Simulation summary

Calculations on monoclinic strontium zinc tungstate (Sr2ZnWO6) (P2_1/c) (+1% (001) biaxial strain) with MACE-MPA-0 (machine-learned potential) yield a total energy per atom referenced to zero strain of 1.203 meV/atom and an average in-plane stress (tensile positive) of 1.433 GPa.
With PBEsol, we obtain for a nanosheet of germanium carbide (GeC) (uniaxially strained by +0.8% along a shortest lattice vector) a total energy per atom referenced to zero strain of 1.136 meV/atom and a uniaxial stress (tension positive) of 1.140 N/m.
With rigid-ion Morse (force field), we obtain for monoclinic SnSi3O8 (C2/m) (+4.5% shear deformation between [100] and [010]) a total energy per atom referenced to zero strain of 7.677 meV/atom and a shear stress τ of 5.983 GPa.
With PBEsol, we obtain for hexagonal lanthana (-1.5% (0001) biaxial strain) a total energy per atom referenced to zero strain of 5.677 meV/atom and an average in-plane stress (tensile positive) of -3.762 GPa.